Computed values

crystal & space group & theory & remark & RbF–RbCl mixing energy (Fm-3m endmembers as reference) [meV atom⁻¹] \\
\hline
Rb4Cl3F & Pm-3m, #221 & PBE+D3 & doubtful: the cell and its end members may not have kept one structure & 68.11 \\